crystal	space group	system	method	remark	result
Ga₄ZnLiCo₆	#139	-	r²SCAN	-	polycrystalline transverse sound velocity 3.378 km/s; elastic Debye temperature θD 498.0 K
WTaZr₂C₄	#10	Nb on the Ta site, 1 of 4 replaced	GGA-PBEsol	-	density of states N(E) averaged over approximately EF ± 0.4 eV 0.301 states/eV per atom
MgCd3O4	Cmmm	neutral Mg vacancy, 32-atom cell	r²SCAN	doubtful: the moment doesn't fit the electron count, so bands are partly filled on this k-mesh	net spin magnetic moment per cell 0.715 μ_B; maximum local spin moment 0.077 μ_B
InCuCl₄	#82	-	PET-OMAD-S (machine-learned potential)	doubtful: it relaxed to a cell whose proportions differ from the given one's by over 8%	B0 5 GPa
Al₄GaB₃P₈	#8	neutral P vacancy (site 5 of 6), periodic cell with 32 atoms	r²SCAN	doubtful: the moment doesn't fit the electron count, so bands are partly filled on this k-mesh	net spin magnetic moment per cell 0.562 μ_B; maximum local spin moment 0.174 μ_B
SnGe₄Si	#6	neutral Si antisite on the Sn site (next to 4 Ge), 24-atom supercell, referenced to the pure elements	PET-OMat-S (machine-learned potential)	-	defect formation energy -0.01 eV
Zn₃Ni₂PtZr₃(101̄0) surface	#189	18.0 Å thick film	HSE	doubtful: it includes the strain energy of another functional's geometry	specific surface energy 2.12 J m⁻²
Ti₂Hf₃Ge₃	#193	Pb on the Ge site, 1 of 12 replaced	HSE	-	density of states N(E) averaged over approximately EF ± 0.4 eV 0.387 states/eV per atom
Fe₁₃Si₃	#221	neutral C interstitial, 32-atom supercell, Fe-rich conditions	GGA-PBEsol	-	defect formation energy 0.92 eV
ScRh2CoC	P4/mmm	Ir substituting for Rh, 1 in 12	r²SCAN	-	density of states N(E) averaged over approximately EF ± 0.4 eV 0.394 states/eV per atom
Hg3SeTe2	I-4m2	(100) surface, 9.1 Å film	HSE03	-	theoretical minimum direct energy gap 0.981 eV
InZnRbAs₂	#12	Cu on the Zn site, 1 of 6 replaced	MACE-MPA-0 (machine-learned potential)	-	substitution energy E_sub 0.56 eV